MgZnGe2O6 [Cm]
functional: PBEsol
formation energy referenced to the C2/m phases of MgGeO3 and ZnGeO3: 0.233 meV/atom